D022 VAl$_3$ [I4/mmm]
functional: PBEsol+SOC
electronic density of states near the Fermi level (within about 0.4 eV): 0.299 states/eV per atom

L21 NbCo$_2$Al, antimony-on-niobium substitution (SbNb), 1 in 8
functional: GGA-PBEsol
electronic density of states near the Fermi level (within about 0.4 eV): 0.643 states/eV per atom
degree of spin polarisation around E$_F$: -3.77 %
net μ$_{spin}$ per cell: 15.06 μB
maximum site-projected spin moment: 1.018 μB

Pd4SeS7 [P3m1]
functional: vdW-DF-C09
electronic density of states near the Fermi level (within about 0.4 eV): 0.346 states/eV per atom

Co1 Pd1 Si4 [R$\bar{3}$m], neutral missing palladium atom (VPd), 24-atom cell
functional: GGA-PBEsol
electronic density of states near the Fermi level (within about 0.4 eV): 0.296 states/eV per atom

PdAu2In [P4/mmm]
functional: MVS
electronic density of states near the Fermi level (within about 0.4 eV): 0.367 states/eV per atom

Zr2BiAs [P63/mmc]
functional: EV93
electronic density of states near the Fermi level (within about 0.4 eV): 0.350 states/eV per atom

Al7 Ni5 Rh2 [P2/m]
functional: GGA-PBEsol
electronic density of states near the Fermi level (within about 0.4 eV): 0.441 states/eV per atom

Ag1 F12 Nb2 [P$\bar{1}$]
functional: r²SCAN
electronic density of states near the Fermi level (within about 0.4 eV): 0.192 states/eV per atom

P1 Pd1 S1 [P2$_1$3], neutral phosphorus self-interstitial (P$_\text{i}$), 24-atom cell
functional: SOGGA11
electronic density of states near the Fermi level (within about 0.4 eV): 0.438 states/eV per atom

Au1 Ir2 Ta2 [P4/mbm], neutral missing gold atom (VAu), 30-atom cell
functional: r²SCAN+D3(BJ)-ATM
electronic density of states near the Fermi level (within about 0.4 eV): 0.558 states/eV per atom

In2CuMnS4 [I-42m], Tl substituting for In, 1 in 8
functional: HSE12s
remark: doubtful: the cells may differ in a second way, such as a distortion that only some of them made, so their differences needn't come from the stated change
electronic density of states near the Fermi level (within about 0.4 eV): 0.127 states/eV per atom
degree of spin polarisation around E$_F$: 1.64 %
net μ$_{spin}$ per cell: 19.24 μB

Ti6PtAu [Pm-3], neutral Au vacancy, 32-atom cell
functional: AM05
electronic density of states near the Fermi level (within about 0.4 eV): 1.272 states/eV per atom